PBE0-D3(BJ)//ωB97X-D3(BJ) predicts that the gas-phase dissociative electron attachment e⁻ + Si(nPr) → Si + nPr⁻ (remark: not checked against measurements) has a thermodynamic energy threshold E<sub>thr</sub> at 0 K of 2.99 eV.
ωB97M-V//ωB97X-D3(BJ) gives the dissociation of gaseous SiH<sub>2</sub>ClBr⁺ into SiHClBr and H⁺ (remark: not checked against measurements) a 0 K dissociation energy of 6.66 eV.